First-principles data

We ran SevenNet-l3i5 (machine-learned potential) on TaVN2 (space group P-6m2) and found that its elastic tensor component C44 is 68.40 GPa, its Poisson's ratio from the Hill-averaged bulk and shear moduli is 0.373, its aggregate compressional wave velocity VP is 6.513 km/s, its S-wave velocity of the polycrystalline material is 2.931 km/s and its Debye temperature from elastic wave velocities is 457.0 K.